First-principles data

Q: What does PBEsol give for Zr4InC2S (P-6m2)?
A: The formation energy is -1.1 eV/atom.

Q: What does r2SCAN give for Y2AuAg3 (P4mm)?
A: The lattice constant a is 3.730 Å, the lattice constant c is 9.116 Å, the density is 9.143 g/cm³, the mean distance to the nearest neighbour is 2.990 Å and the shortest distance between two atoms is 2.978 Å.

Q: What does r2SCAN give for ordered Al0.25In0.75S (Pm) (remark: doubtful: it relaxed to a cell whose proportions differ from the given one's by over 8%)?
A: The bulk modulus is 25 GPa.

Task: estimate the GAM result for Te substituting for Cl in Tl2PtCl6 (Fm-3m) (1 in 24).
Answer: net spin moment of the cell 1 μB and largest spin moment on one atom 0.414 μB

Task: estimate the HLE17 result for ZrAuCu2Ni2 (Imm2) (remark: doubtful: the average over energy may be far from the value at the Fermi level itself, and can even change the other way).
Answer: density of states within about 0.4 eV of the Fermi level 0.493 states/eV per atom

Q: What does HSE06 give for Se substituting for S in RhBiS2 (R-3m) (1 in 14)?
A: The substitution energy is 0.2 eV.

Q: What does r2SCAN give for a neutral V-on-Cr antisite (next to 8 Cr) in V3Cr5 (Im-3m) (32-atom cell)?
A: The mean outward shift of the defect site's first shell of neighbours is 0.024 Å and the largest shift of a host atom is 0.024 Å.

Q: What does PBEsol give for a substitutional O impurity at the N site in Y2SnN (P6_3/mmc) (substituted fraction x = 1/8)?
A: The density of states within about 0.4 eV of the Fermi level is 0.350 states/eV per atom.

Task: estimate the PBEsol result for Fe substituting for Si in orthorhombic ZnSiN2 (Pna21) (1 in 8).
Answer: substitution energy 5.0 eV

Q: What does HSE06 give for Pd7Ag6 (R-3m) (remark: doubtful: it includes the strain energy of another functional's geometry)?
A: The formation energy is 0.0 eV/atom.

Task: estimate the r2SCAN result for the (100) surface of CaY3Zr2N6 (C2/m) (21.3 Å thin film).
Answer: mean distance to the nearest neighbour 2.295 Å, distance between the film's outermost nuclei 19.11 Å and shortest distance between two atoms 2.057 Å

Task: estimate the GW (G₀W₀@r²SCAN) result for In2B5N7 (Cm).
Answer: theoretical widest gap near the Fermi level 1.480 eV and theoretical gap between filled and empty levels 1.480 eV

Task: estimate the PET-MAD-S 1.6 (machine-learned potential) result for IrRhIn2 (Fm-3m).
Answer: formation energy -0.3 eV/atom

Q: What does BEEF-vdW give for the (10-10) surface of 2H delafossite CuAlO2 (12.3 Å thin film)?
A: The electron affinity is 3.6 eV.

Task: estimate the HSE12s result for the (110) surface of KNa2P (Fm-3m) (12.7 Å thin film).
Answer: theoretical band gap 0.9 eV

Q: What does PBEsol give for CuFeCoSn2 (Pmma)?
A: The bulk modulus is 136 GPa.

Q: What does r²SCAN+SOC give for the (100) surface of ScHfSn (P4/nmm) (8.4 Å thin film)?
A: The theoretical band gap is 0.0 eV.

Q: What does r²SCAN+D3(BJ)-ATM+SOC give for a substitutional Sn impurity at the Al site (4-fold site) in Sr3Pd2Al9 (Immm) (x_Sn = 11.1%)?
A: The density of states within about 0.4 eV of the Fermi level is 0.373 states/eV per atom.

Q: What does PET-OMat-S (machine-learned potential) give for a substitutional Ti impurity at the Co site in Co3Si (P6_3/mmc) (substituted fraction x = 1/18)?
A: The substitution energy is -0.9 eV.

Task: estimate the HISS result for the (010) surface of CaCuBi (Pnma) (4.6 Å thin film) (remark: doubtful: it includes the strain energy of another functional's geometry).
Answer: surface energy 0.8 J/m2

Task: estimate the PET-OMat-S (machine-learned potential) result for Ba2La2SbAs (Cmcm).
Answer: volume 37 Å³/atom

Task: estimate the HISS result for the (11-20) surface of CoNiCu2 (R-3m) (7.4 Å thin film) (remark: doubtful: the cells may be in different spin or electronic states, so their differences needn't come from the stated change).
Answer: work function 4.3 eV

Task: estimate the HSE06 result for a neutral Sb vacancy (8-fold site) in RbMg4Sb3 (P4/mmm) (periodic cell with 32 atoms).
Answer: theoretical widest gap near the Fermi level 0.540 eV and theoretical gap between filled and empty levels 0.000 eV

Q: What does r²SCAN+rVV10 give for the (11-20) surface of In3Ga2As4Sb (R3m) (6.4 Å thin film)?
A: The surface energy is 0.6 J/m2.